Compound & Case & Method & Remark & Result \\
\hline
(0001) surface of AlN with 3/4 of the first-layer aluminum atoms bonded to OH and 1/4 to H$_2$O & etch step *Al + *OH + HF(g) + NH3(g) → *Al-F + H2O(g) + NH3(g) (HF turning OH into H2O, with NH3 as the proton's relay), 1.00 nm² cell & r²SCAN+rVV10 & other bonds change too; the polar slab has an unscreened field; the surface is metastable, as it has a lower form & ΔE$_{ZPE}$ (separated reactants → separated products) 0.00 eV \\
the reaction Ru(CH2CHCH2)2(cod)* → Ru(CH2CHCH2)(CH2CCH2)(cod)* + H* on Ru(0001) & cod: 1,5-cyclooctadiene & rev-vdW-DF2 & it probably has a faster way to split & r(C···H) of the scissile bond in the transition structure 1.38 Å; ν$_{imag}$ of the transition state (magnitude, slab frozen) 453 1/cm; net charge on the adsorbate at the saddle point (Bader partitioning) -0.37 e; zero-point energy contribution to the forward activation barrier -0.29 eV \\